the gas-phase dissociative ionization e⁻ + InBr3(NHMe2) → InBr2(NHMe2) + Br⁺ + 2 e⁻ by PBE0-D3(BJ)//ωB97X-D3(BJ) (remark: not checked against measurements) -> thermodynamic threshold (T = 0 K) 15.23 eV
the gas-phase dissociation SiBr(OMe)⁺ → Si(OMe) + Br⁺ by ωB97M-V//ωB97X-D3(BJ) (remark: not checked against measurements) -> D(0 K) 6.67 eV
amorphous In-Ga mixed oxide with a molar In-to-Ga ratio of 1:5, H atom (neighbours Ga at 1.63 Å (which has 3 O), In at 2.19 Å (4 O); nearest O at 2.57 and 2.79 Å) at an O vacancy holding one H (charge 0; as H on metal; the missing O was bonded to 1 In and 2 Ga; nearest metals In at 1.9 Å, Ga at 2.0 Å, Ga at 2.3 Å, Ga at 3.2 Å and Ga at 3.6 Å) by r²SCAN (remark: not checked against measurements; a learned potential made the glass; this form is never the stable one in HSE06) -> isotropic hyperfine coupling a_iso(¹H) 180 MHz, ¹H hyperfine interaction along the principal axis of weakest coupling 172 MHz, ¹H hyperfine interaction along the principal axis of second-strongest coupling 173 MHz, ¹H hyperfine coupling tensor principal component (largest in magnitude) 195 MHz
cyclo[CH2CH2CH2CH2CH2CH] adsorbed on W(110) by rev-vdW-DF2 (remark: this method missed its lab check) -> formation energy with CH4(g) and H2(g) as reference states 3.50 eV
an isolated pair of neutral Li and Ti atoms, lowest electronic state found, head-on collision, by centre-of-mass energy by scalar-relativistic Hartree-Fock (remark: not checked against measurements) -> r_min at 3 eV 1.700 Å, r_min at 10 eV 1.204 Å, r_min at 30 eV 0.923 Å, r_min at 100 eV 0.637 Å, r_min at 300 eV 0.4204 Å, r_min at 1000 eV 0.2542 Å
surface reaction AlI* + H* = Al* + HI* on the Al/Ni-terminated (110) facet of NiAl by rev-vdW-DF2 (remark: this method missed its lab check; only an estimate, as no saddle converged) -> activation energy relative to the separately adsorbed reactants 2.19 eV
CaCu5-type SrCu5 by PBEsol + Boltzmann transport (remark: the same calculation in r2SCAN missed its lab check) -> a-axis phonon-limited resistivity at 295 K 13.2 μΩ·cm, phonon-limited electrical resistivity along c at 295 K 7.35 μΩ·cm, directionally averaged electron-phonon resistivity at 295 K 10.4 μΩ·cm
α-cristobalite SiO2 (101) with a trimethylsiloxy grafting density of 2.4 nm⁻² and a surface OH density of 2.4 nm⁻², surface O atom (bonded to H and Si, and to Al of the adsorbate; 3.3 Å below the adsorbate-free surface's top heavy atom) beside intact adsorbed AlMe2(OiPr), surface coverage 0.61 nm⁻² by HSE06 ΔSCF on r2SCAN+rVV10 geometries (remark: its lab check passed, but had no case like this; one of several forms of this termination) -> O 1s core-electron binding energy (CEBE) from the adsorbate-free substrate's vacuum level on a scale anchored to one measured line 538.83 eV, oxygen 1s core-electron binding energy shift (ΔCEBE) from the same level in the substrate 1.60 eV
C [Fd-3m], interstitial Hf, in the lowest form on its migration path by GGA-PBEsol (remark: a rival form or path lies close; the same calculation in r2SCAN missed its lab check) -> lowest eigenvalue of the elastic dipole tensor in charge state 0 (positive for lattice expansion) 30.6 eV, intermediate eigenvalue of the elastic dipole tensor in charge state 0 (positive for lattice expansion) 84.4 eV, largest eigenvalue of the defect force-dipole tensor at charge 0 (positive when the defect expands the lattice) 104.0 eV
gas-phase ion-pair formation e⁻ + Ru(EtCp)Me(CO)2 → Ru(EtCp)Me(CO)⁻ + CO⁺ + e⁻ by PBE0-D3(BJ)//ωB97X-D3(BJ) (remark: not checked against measurements) -> thermodynamic threshold (T = 0 K) 14.92 eV
Cu (111), bare, reaction [C5H3N]H* + RuO4 → [C5H3N]ORuO2(OH)* at a full inhibitor layer of pyridine (bound by pyridine → C5H4N* + ½ H2; 4.7 per nm²), surface cell area 1.48 nm², p = 10 Pa by transition-state theory on r2SCAN+rVV10 (remark: not checked against measurements; with estimated vibrations) -> log10 of the net rate per site in s⁻¹ at 150 °C, ignoring competing reactions -8.9, log10 of the net rate per site in s⁻¹ at 250 °C, ignoring competing reactions -4.7, log10 of the net rate per site in s⁻¹ at 350 °C, ignoring competing reactions -2.2
gas-phase reaction NiCp2 + H2 → NiCpH + CpH by ωB97M(2)//PBE0-D3(BJ) (remark: not checked against measurements; oxidative addition wasn't searched) -> ΔH‡ (298 K), one step, relative to separated reactants 189.9 kJ mol⁻¹
the gas-phase dissociative ionization e⁻ + SiHMeCl → SiMeCl⁺ + H + 2 e⁻ by ωB97M-V//ωB97X-D3(BJ) (remark: not checked against measurements) -> thermodynamic threshold (T = 0 K) 10.86 eV
Ru (0001), bare, reaction HfCp2Cl2 → Hf(C5H5)2Cl* + Cl* (HfCp2Cl2 = dichlorobis(cyclopentadienyl)hafnium) at a full inhibitor layer of bis(dimethylamino)dimethylsilane (bound by SiMe2(NMe2)2 → SiC6H17N2* + ½ H2; 1.9 per nm²), 1.57 nm² surface unit cell by r2SCAN+rVV10 (remark: not checked against measurements; a product has no bond to the surface, and might desorb; the inhibitors move aside, over an unknown barrier) -> energy of the adsorbed products relative to the separated reactants 0.26 eV
CH2NH* dissociation to CHNH* and H* on NiSi(010) with mixed Ni/Si termination (indexed with b < a < c) by harmonic transition-state theory on r2SCAN+rVV10//rev-vdW-DF2 (remark: the same calculation in rev-vdW-DF2 missed its lab check on barriers) -> 200 °C forward rate constant, log10(k/s⁻¹) 3.3, 300 °C forward rate constant, log10(k/s⁻¹) 5.1, 400 °C forward rate constant, log10(k/s⁻¹) 6.4, lg(k_rev/s⁻¹) at 300 °C, site-normalised, unit coverages 6.3, log10 of the reaction probability per gas-surface collision at 300 °C 0.0
a-Si2N2O slab carrying 1.7 NH2, 3.4 OH and 3.4 NH per nm² of surface, etch step (*N)(*O)2Si(NH2) + HF(g) + H2O(g) → (*N)(*O)2SiF + H2O(g) + NH3(g) (HF replacing NH2, with H2O as the proton's relay), Si site with initial bond lengths Si-O 1.63, 1.64 Å and Si-N 1.71, 1.72 Å, breaking the 1.71 Å bond, 1.18 nm² cell by transition-state theory on HSE06-D3(BJ)//r2SCAN+rVV10 (remark: r2SCAN+rVV10 missed its lab check on barriers; its edge-sharing tetrahedra may be unusually reactive; one patch of a glass that a learned potential made; one site of one small amorphous model; the products lie above the transition state; the surface is metastable, as it has a lower form) -> log₁₀ of the surface reaction rate constant k (s⁻¹) from the adsorbed state at 25 °C 2.2, log₁₀ of the surface reaction rate constant k (s⁻¹) from the adsorbed state at 250 °C 6.4, log₁₀ of the surface reaction rate constant k (s⁻¹) from the adsorbed state at 600 °C 8.6
monoclinic HfO2 [P21/c], interstitial Hf, net spin 0 μB at charge +4 and 1 μB at charge +3 by HISS (remark: an unsure charge correction; such values missed their lab check) -> Franck–Condon relaxation energy in charge state +4 after a vertical transition from charge state +3 0.90 eV, Huang–Rhys factor for lattice relaxation after the charge-state change +3 → +4, evaluated in charge state +4 20, effective phonon energy at charge +4, +4/+3 configuration coordinate 38 meV, Franck–Condon relaxation energy in charge state +3 after a vertical transition from charge state +4 0.91 eV, Huang–Rhys factor for lattice relaxation after the charge-state change +4 → +3, evaluated in charge state +3 20, effective phonon energy at charge +3, +4/+3 configuration coordinate 38 meV
Hf(NEtMe)4 adsorbed on TiN(111), with a full layer of O in the places of the next N, and H on one O in three, molecular adsorption, coverage 0.62 nm⁻² by r2SCAN+rVV10 (remark: an idealized termination; at best metastable, as a reacted form is lower in r2SCAN+rVV10) -> adsorbate charge state from Bader charge analysis (net charge, electron gain negative) 0.10 e, adsorbate-induced work-function shift, Δφ -0.27 eV
face-centered cubic Ir, Ga_Ir defect by RPBE (remark: the same calculation in PBEsol missed its lab check) -> one third of the trace of the isotropic elastic dipole tensor, Tr(P)/3 (positive if the defect expands the lattice) 0.5 eV
AlN [P63mc, No. 186], ordered alloy with P on 1 of 8 N sites, wurtzite, charge-neutral Al8N7P supercell, space group P3m1, uniaxial tension along [0001], other stress components relaxed by HSE06 on r2SCAN geometries (remark: not checked against measurements; earlier instabilities weren't tested) -> ideal strength in tension, estimated at the strain where the r2SCAN stress peaks 29.9 GPa
asymmetric 48.2° grain boundary (5 -7 1)/(-1 -1 1) (Σ15) in L12 Al3Sc by RPBE (remark: not checked against measurements) -> specific grain boundary energy 0.91 J/m²
a-InGaZnO4 (low density, 5.24 g/cc), O atom (bonded to 1 In, 2 Ga and 1 Zn; 3.91 Å from the defect) at an O vacancy (charge 0; the missing O was bonded to 2 In and 2 Zn; nearest metals In at 2.1 Å, In at 2.1 Å, Zn at 2.5 Å, Zn at 2.6 Å and Ga at 3.7 Å) by r²SCAN (remark: such values missed their lab check; a learned potential made the glass; includes a lasting rearrangement of the glass) -> C_Q(¹⁷O) -2.82 MHz, EFG tensor asymmetry 0.73
Sc on free-standing divacancy graphene, as adsorbed, periodic sheet model with 70 atoms by r2SCAN+rVV10 -> work function Φ from the vacuum level on the atom's side 3.75 eV
boron atom adsorbed on the (111) surface of platinum, 2.1 boron atoms per square nanometre, energetically most favourable site by rev-vdW-DF2 -> frozen-host frequency of the lowest-lying of the three vibrational modes of the boron atom 523 cm⁻¹, B local vibrational mode (LVM) frequency, middle of three, host frozen 525 cm⁻¹, highest of the three B normal-mode frequencies in a rigid host 552 cm⁻¹